First-principles data

Calculations on NaBi2 in P6/mmm with r2SCAN+rVV10 yield an E_form of -0.18 eV/atom.
With r²SCAN, we obtain for LiTi2N3 in Immm an E_form of -1.61 eV/atom.
With r2SCAN+rVV10, we obtain for MgCdZnAs2 in I41/acd an E_form of -0.37 eV/atom.
Calculations on FeSi2O5 in Cccm with r2SCAN+U yield an E_form of -2.67 eV/atom.